Simulation summary

Task: estimate the HSE result for MgLiCuSnSTe3 in P1, No. 1.
Answer: density 4.584 g/cm³, mean distance to the nearest neighbour 2.482 Å, lattice constant a 6.111 Å, lattice constant b 6.136 Å, lattice constant c 7.414 Å and mean distance from the Sn site to its first shell of neighbours 2.465 Å

Task: estimate the r2SCAN+D3(BJ)-ATM result for Nb11Ta in Cmmm, No. 65 (P = 6 GPa).
Answer: volume 17.3 Å³ per atom